- Sc2PdCu in P4/mmm: r2SCAN+rVV10 density of states within about 0.2 eV of the Fermi level 0.643 states/eV per atom, mean Fermi velocity 5.439 10⁵ m/s
- RuCoPbO6 (ruthenium cobalt lead oxide) in P312, no. 149, at a pressure of 8 GPa: DFT (LDA) density of states within about 0.2 eV of the Fermi level 0.631 states/eV per atom, largest spin moment on one atom 0.000 μB
- hcp Zn in P63/mmc, started as hcp: DFT (r2SCAN) density of states within about 0.2 eV of the Fermi level 0.173 states/eV per atom, mean Fermi velocity 15.17 10⁵ m/s, Drude plasma energy (mean over directions) 9.239 eV, Drude plasma energy (in the basal plane) 8.525 eV, Drude plasma energy (along c) 10.52 eV, resistivity times mean free path, ρλ (mean over directions) 9.483 10⁻¹⁶ Ω m²; vs experiment: plasma energy 10 eV
- intermetallic VRu2Cd in Fm-3m, no. 225, at a pressure of 10 GPa: DFT (LDA) density of states within about 0.2 eV of the Fermi level 1.110 states/eV per atom, mean Fermi velocity 2.681 10⁵ m/s
- W4TiC5 (tungsten titanium carbide) in P-6m2, no. 187: r2SCAN+SOC density of states within about 0.2 eV of the Fermi level 0.275 states/eV per atom, largest spin moment on one atom 0.426 μB, largest orbital moment on one atom, in size 0.014 μB
- FePdPt2 in P4/mmm, +1.5% uniaxial strain along [110]: hybrid DFT (HSE06) density of states within about 0.2 eV of the Fermi level 0.409 states/eV per atom, largest spin moment on one atom 3.835 μB, energy relative to the unstrained cell 2.568 meV/atom, uniaxial stress, positive in tension 3.471 GPa
- intermetallic MoFeCoPb in F-43m, no. 216: DFT (LDA) density of states within about 0.2 eV of the Fermi level 1.157 states/eV per atom, mean Fermi velocity 1.757 10⁵ m/s, spin polarisation near the Fermi level 22.96 %, largest spin moment on one atom 1.238 μB
- delta-AuSn in P63/mmc: hybrid DFT (HSE06) density of states within about 0.2 eV of the Fermi level 0.294 states/eV per atom, mean Fermi velocity 13.08 10⁵ m/s
- GdCuMnGe2 (gadolinium copper manganese germanide) in I-4m2, no. 119: DFT (r2SCAN) density of states within about 0.2 eV of the Fermi level 0.390 states/eV per atom, spin polarisation near the Fermi level -38.94 %, largest spin moment on one atom 7.183 μB
- PdO2F in C2221, no. 20: DFT (r2SCAN) density of states within about 0.2 eV of the Fermi level 0.458 states/eV per atom
- PdAgO2 in Pmmm, +1% biaxial strain in the (001) plane: rev-vdW-DF2 density of states within about 0.2 eV of the Fermi level 0.425 states/eV per atom, mean Fermi velocity 3.269 10⁵ m/s, energy relative to the unstrained cell 0.982 meV/atom, mean in-plane stress, positive in tension 1.383 GPa
- intermetallic Ru2IrAg in Pmmm, no. 47: WC density of states within about 0.2 eV of the Fermi level 1.139 states/eV per atom, mean Fermi velocity 3.422 10⁵ m/s
- intermetallic HfTaAl2 in Cmmm, no. 65, keeping the TiTaAl2 lattice: hybrid DFT (HSE06) density of states within about 0.2 eV of the Fermi level 0.432 states/eV per atom, mean Fermi velocity 6.014 10⁵ m/s
- Y2PtSi (yttrium platinum silicide) in Amm2, no. 38: mBEEF density of states within about 0.2 eV of the Fermi level 0.701 states/eV per atom, mean Fermi velocity 2.924 10⁵ m/s
- NbTaCo in Imma: hybrid DFT (HSE06) (remark: doubtful: a missing or small moment may come from starting with too little spin, or none) density of states within about 0.2 eV of the Fermi level 0.628 states/eV per atom
- B19 NbPt: DFT (PBEsol) density of states within about 0.2 eV of the Fermi level 0.835 states/eV per atom, mean Fermi velocity 4.137 10⁵ m/s
- Al4AsSbBi2 in P2/m, no. 10: DFT (PBEsol) density of states within about 0.2 eV of the Fermi level 0.437 states/eV per atom
- intermetallic Ir5Pt3 in P4/mmm, no. 123, keeping the Ir5Rh3 lattice: r2SCAN+rVV10 density of states within about 0.2 eV of the Fermi level 1.121 states/eV per atom
- TiNb3C2P2 in P3m1, no. 156: DFT (PBEsol) density of states within about 0.2 eV of the Fermi level 0.266 states/eV per atom, shear modulus (Hill average) 152.9 GPa, Young's modulus (Hill average) 376.2 GPa, elastic constant C11 387.2 GPa, elastic constant C12 122.0 GPa, elastic constant C13 167.9 GPa
- TiCoSi (titanium cobalt silicide) in P-62m, no. 189, [11-20] axis strained uniaxially by +1.2%: DFT (LDA) density of states within about 0.2 eV of the Fermi level 0.759 states/eV per atom, energy relative to the unstrained cell 1.647 meV/atom, uniaxial stress, positive in tension 3.004 GPa
- intermetallic HfNbSn in I4/mmm, no. 139: DFT (r2SCAN) density of states within about 0.2 eV of the Fermi level 0.446 states/eV per atom
- Sc5Co4Cu in P4/mmm: DFT (PBEsol) density of states within about 0.2 eV of the Fermi level 0.522 states/eV per atom, shear modulus (Hill average) 54.65 GPa, Young's modulus (Hill average) 142.7 GPa, elastic constant C11 201.7 GPa, elastic constant C12 86.88 GPa, elastic constant C13 82.59 GPa
- TiPdNiSi in F-43m: DFT (PBEsol) density of states within about 0.2 eV of the Fermi level 0.638 states/eV per atom, mean Fermi velocity 3.090 10⁵ m/s, Drude plasma energy (mean over directions) 3.605 eV, resistivity times mean free path, ρλ (mean over directions) 12.91 10⁻¹⁶ Ω m²
- Mg2Pd3Ga in P-3m1, on the lattice of Mg2Pd3Sn: r2SCAN-L density of states within about 0.2 eV of the Fermi level 0.415 states/eV per atom
- CoSi2 (cobalt disilicide) in I4/mcm, no. 140, at a pressure of 4.5 GPa: hybrid DFT (HSE06) density of states within about 0.2 eV of the Fermi level 0.235 states/eV per atom
- W2N in Pnnm: rev-vdW-DF2 density of states within about 0.2 eV of the Fermi level 0.561 states/eV per atom
- intermetallic BaMgZnGa2 in I-4m2, no. 119: DFT (LDA) density of states within about 0.2 eV of the Fermi level 0.465 states/eV per atom
- ordered Sn0.4Ge0.2Si0.4 in R-3m, no. 166, -0.8% (0001) biaxial strain: mBEEF density of states within about 0.2 eV of the Fermi level 0.093 states/eV per atom
- La2AlSi2 (lanthanum aluminum silicide) in Immm, no. 71: DFT (LDA) density of states within about 0.2 eV of the Fermi level 0.695 states/eV per atom, shear modulus (Hill average) 50.74 GPa, Young's modulus (Hill average) 125.3 GPa, Poisson's ratio (Hill average) 0.235, longitudinal speed of sound in a polycrystal 5.240 km/s, transverse speed of sound in a polycrystal 3.084 km/s
- intermetallic In7Sn2 in P-31m, no. 162, (11-20) plane strained biaxially by +1.6%, remaining dimensions unchanged: DFT (r2SCAN) (remark: doubtful) density of states within about 0.2 eV of the Fermi level 0.442 states/eV per atom
- intermetallic MgIr2Ga in P4/mmm, no. 123, -0.75% (100) biaxial strain: AM05 density of states within about 0.2 eV of the Fermi level 0.302 states/eV per atom, mean Fermi velocity 8.123 10⁵ m/s
- V2CGe in R3m, no. 160: DFT (LDA) density of states within about 0.2 eV of the Fermi level 0.676 states/eV per atom, mean Fermi velocity 3.035 10⁵ m/s